DFT results

Within HSE06@PBE, ordered Ga0.5Al0.5Se0.5S0.5 (P3m1, #156) is found to have a calculated direct gap Eg,dir of 2.520 eV.

Within DFT-HSE06, ordered PbZr0.5Ti0.5O3 (Amm2, #38) is found to have a calculated direct gap Eg,dir of 3.900 eV.

Cs4Br3Cl (Im-3m) was studied in GW (G0W0 from PBE), where its calculated direct gap Eg,dir equals 7.071 eV.

strontium zirconium trioxide (Pm-3m, #221) (fixed SrTiO3 cell) was studied in DFT (LDA), where its calculated direct gap Eg,dir equals 3.386 eV.

Within WC, PIN (P4/mmm, #123) is found to have a calculated direct gap Eg,dir of 1.730 eV.

Within DFT-PBE, ordered Ge0.375Si0.625 (Amm2, #38) (biaxially strained by -2% in the (100) plane) is found to have a calculated direct gap Eg,dir of 0.399 eV.

YGa2AlN4 (Pm, #6) was studied in HSE06@PBE, where its calculated direct gap Eg,dir equals 2.840 eV.

MgS2 (R-3m, #166) was studied in HSE06@PBE, where its calculated direct gap Eg,dir equals 2.176 eV.

Within HSE06@PBE, Ca2Ge (Pnma) (-0.5% biaxial strain in the (001) plane) is found to have a calculated direct gap Eg,dir of 0.806 eV.

Within DFT-HSE06, a freestanding sheet of SnPtS4 (uniaxial Δa/a0 = +3%, with a the shortest lattice vector) is found to have a calculated direct gap Eg,dir of 2.587 eV.

Within DFT-HSE06, tetragonal zirconium(IV) oxide is found to have a calculated direct gap Eg,dir of 5.871 eV. Measurements on ZrO2 (tetragonal, P42/nmc) find a smallest direct gap of 5.87 eV (film, nanostructure, 5 nm layers in Al2O3 nanolaminate, Al2O3 absorption subtracted, optical transmission and reflection).

Al3PAs2 (P3m1, #156) was studied in DFT (LDA), where its calculated direct gap Eg,dir equals 2.171 eV.

Zn6S5Te (Cm, #8) (+2% [100] uniaxial strain) was studied in HSE06@PBE, where its calculated direct gap Eg,dir equals 1.494 eV.

Within DFT-r2SCAN, zirconium disulphide (P4_2/nmc, #137) is found to have a calculated direct gap Eg,dir of 1.250 eV.

Within DFT-HSE06, ordered AlP0.75As0.25 (Amm2, #38) (+2.4% [010] uniaxial strain) is found to have a calculated direct gap Eg,dir of 2.038 eV.

Mg2ZnO3 (P-3m1, #164) (biaxially strained by +1% in the (0001) plane) was studied in GW (G0W0 from PBE), where its calculated direct gap Eg,dir equals 5.515 eV.

La2ZrTiO7 (Cmc2_1, #36) was studied in DFT (LDA), where its calculated direct gap Eg,dir equals 3.086 eV.

Within GW (G0W0 from PBE), SnGeTe2 (Cm) (remark: doubtful: the step to a band edge, which was taken from another method's bands, may not hold here) is found to have a calculated direct gap Eg,dir of 0.353 eV.

strontium aluminum tantalate (C2/m, #12) (-1.5% [010] uniaxial strain) was studied in HSEsol, where its calculated direct gap Eg,dir equals 5.078 eV.

Ga3Al4P2As5 (Cm, #8) was studied in HSE06@PBE, where its calculated direct gap Eg,dir equals 2.369 eV.

Within DFT-PBEsol, cubic barium metatitanate (+1.5% [001] uniaxial strain) is found to have a calculated direct gap Eg,dir of 1.859 eV. In the lab, unstrained BaTiO3 (Pm-3m) shows a band gap of 3.41 eV (thermal gap from high-temperature equilibrium conductivity (above 600 C), conductivity minimum vs PO2).

Within DFT-r2SCAN, scandium(III) nitride (Fm-3m, #225) (fixed TbN cell) is found to have a calculated direct gap Eg,dir of 1.536 eV. In the lab, unstrained ScN (rock-salt, Fm-3m) shows a smallest direct gap of 2.1 eV.

MgCdZnO3 (P3m1, #156) ((0001)-plane biaxial strain: -3%, cell clamped out of plane) was studied in DFT-PBEsol, where its calculated direct gap Eg,dir equals 1.198 eV.

Within HSE06@PBE, ordered Mg0.5Cd0.25Zn0.25O (Pm, #6) (biaxially strained by +1.6% in the (001) plane) is found to have a calculated direct gap Eg,dir of 2.744 eV.